Compound; Case; Method; Remark; Result
amorphous MoO3 with 4.1 × 10¹⁴ OH/cm² (model of Mo native oxide); "tricarbonyl(trimethylenemethane)ruthenium adsorbed on a full inhibitor layer of butylphosphonic acid (bound by BuPO3H2 + OH* → PC4H10O3* + H2O; 3.4 per nm²), slab cell with a surface area of 1.46 nm²"; transition-state theory on r2SCAN+rVV10; "not checked against measurements; one patch of a glass that a learned potential made; with estimated vibrations"; log10 of the molecular desorption rate constant in s⁻¹ at 150 °C 12.4
amorphous HfO2 surface with an OH density of 6.7 nm⁻²; "trichloro(cyclopentadienyl)hafnium adsorbed on a full inhibitor layer of aniline (bound by aniline + OH* → C6H6N* + H2O; 4.2 per nm²), slab cell with a surface area of 1.19 nm²"; transition-state theory on HSE06-D3(BJ)//r2SCAN+rVV10; "not checked against measurements; one patch of a glass that a learned potential made; with estimated vibrations"; "log10 of the molecular desorption rate constant in s⁻¹ at 150 °C 10.6; log10 of the molecular desorption rate constant in s⁻¹ at 250 °C 12.0; log10 of the molecular desorption rate constant in s⁻¹ at 350 °C 12.9"
OH/H-terminated Si0.5Ge0.5(100) (Si-OH and Ge-H on every dimer, alternating from side to side along the row); "tricarbonyl(trimethylenemethane)ruthenium adsorbed on a full inhibitor layer of (dimethylamino)trimethylsilane (bound by SiMe3(NMe2) + H* → SiC3H9* + C2H7N; 3.3 per nm²), slab cell with a surface area of 1.22 nm²"; transition-state theory on ωB97M-V//r2SCAN+rVV10; "not checked against measurements; one random arrangement of the alloy; with estimated vibrations"; log10 of the molecular desorption rate constant in s⁻¹ at 150 °C 12.5
α-cristobalite SiO2(101) with 4.9 NH2 per nm²; tetrakis(ethylmethylamido)hafnium adsorbed, 1.63 nm² cell; transition-state theory on HSE06-D3(BJ)//r2SCAN+rVV10; "not checked against measurements; the slab has a lower form; the surface is metastable, as it has a lower form"; log10 of the molecular desorption rate constant in s⁻¹ at 150 °C 11.2